DFT results

When Ti₂NbAlC₂ (P3m1, No. 156) (under 9 GPa pressure) is calculated with GGA-PBE, the change in volume is -4.715 %. When La₂ScFeO₆ (R-3, No. 148) (under 5 GPa pressure) is calculated with r²SCAN (remark: doubtful: the run may have ended in a false, metastable or unconverged electronic or spin state), the change in volume is -7.341 %. We ran GGA-PBE on MgZnO₂ (P3m1, No. 156) (under 7.5 GPa pressure) and found that its change in volume is -5.328 %. When L10 iron palladium (under 5 GPa pressure) is calculated with GGA-PBEsol, the change in volume is -2.359 %. When Sn₂SSe₃ (P3m1, No. 156) (under 4.5 GPa pressure) is calculated with PBE+D3(BJ), the change in volume is -9.421 %. When Ga₂TeS (P4/mmm, No. 123) (under 2 GPa pressure) is calculated with GGA-PBEsol, the change in volume is -2.786 %. When Mg₃CdZn₂O₆ (P3m1, No. 156) (under 2.5 GPa pressure) is calculated with GGA-PBEsol, the change in volume is -1.468 %. When AlBNAs (R3m, No. 160) (under 0.5 GPa pressure) is calculated with r2SCAN+rVV10, the change in volume is -0.671 %. When Ba3Sn2Te7 (I4/mmm) (at 2 GPa) is calculated with GGA-PBEsol, the change in volume is -5.334 %. When LiVNBr (P-6m2, No. 187) (under 6 GPa pressure) is calculated with PBE+D3(BJ), the change in volume is -6.963 %. When 24R-carborundum (under 6 GPa pressure) is calculated with DFT-LDA, the change in volume is -2.479 %. We ran GGA-PBEsol on CsTlNb₂O₇ (P4/mmm, No. 123) (under 4 GPa pressure) and found that its change in volume is -4.748 %.